Simulation summary

| compound | theory | ΔH_298K of reaction [kJ mol⁻¹] | ΔS at 298 K and 1 bar [J/(mol K)] |
|---|---|---|---|
| gas-phase reaction SiI3N(CH3)2 → SiI2N(CH3)2 + I | PBE0-D3(BJ) | 276.3 | 145 |